the elementary step HCHO* → HCO* + H* on the Ru(0001) surface precovered by 1.9 chd nm⁻² (1.59 nm² cell, chd: 1,3-cyclohexadiene) was studied in harmonic transition-state theory on rev-vdW-DF2 (remark: this method missed its lab check on clean surfaces' barriers), where its log10 of the forward rate constant in s⁻¹ at 200 °C equals 13.0, its log10 of the forward rate constant in s⁻¹ at 300 °C equals 13.1 and its log10 of the forward rate constant in s⁻¹ at 400 °C equals 13.1.

Within harmonic transition-state theory on rev-vdW-DF2, the dissociation step *CH2C(O)CC(CH)O → *CH2C(O)CCO + *CH on O/Ir(211) with 3.7 O atoms per nm² already on the surface (lateral cell area: 1.09 nm²) (remark: this method missed its lab check on clean surfaces' barriers) is found to have a log10 of the forward rate constant in s⁻¹ at 200 °C of -0.3, a log10 of the forward rate constant in s⁻¹ at 300 °C of 2.3, a log10 of the forward rate constant in s⁻¹ at 400 °C of 4.2 and a log10(k_rev/s⁻¹) at 300 °C, per site at unit coverages of 0.8.